Simulation summary

the CsCl-type YZn(110) surface was studied in r²SCAN, where its work function equals 3.61 eV. the B33 TiNi(111) surface (space group Cmcm, No. 63) (no spin) was studied in r²SCAN, where its work function equals 4.17 eV. Within r²SCAN, the HfSi(111) surface (space group Cmcm, No. 63) is found to have a work function of 4.21 eV. The (021) surface of TiGaSi (space group Cmcm) was studied in r²SCAN, where its work function equals 4.23 eV. Within r²SCAN, the NbNi4(011) surface (space group Imma, No. 74) (no spin) is found to have a work function of 4.63 eV. Within LDA, the Zr3O(10-10) surface (space group R32, No. 155) is found to have a work function of 3.36 eV. Within PBEsol, the La2SnSb(010) surface (space group Cmcm, No. 63) is found to have a work function of 3.87 eV. the Pd5Te(111) surface (space group C2/m, No. 12) was studied in r²SCAN, where its work function equals 4.76 eV.